First-principles data

At the r2SCAN+rVV10//rev-vdW-DF2 level, the splitting of adsorbed CH3C(CH)CH3 into adsorbed CH3C(CH)CH2 and one hydrogen adatom on the silicon-terminated (10-11) plane of hexagonal MoSi2 (remark: not checked against measurements) shows a reaction energy (each species adsorbed separately) of -0.47 eV.
According to r2SCAN+rVV10, the etch step H2O2(g) → H2O (near the surface, with no covalent bond to it) + O (on the site's own Si and its neighbour Si), with the surface's Si-Si parted (the first reaction of H2O2 near the Si-O back bond of (*O)(*Si)(*SiH)SiH; O inserted in one of its back bonds) on (2×1) Si(100) with one hydrogen atom chemisorbed on each atom of the surface dimers (cell area 1.18 nm²) (remark: not checked against measurements) has an adsorption energy before reaction (negative if bound) of -0.38 eV and a reaction energy (from the separated reactants to the product) of -5.82 eV.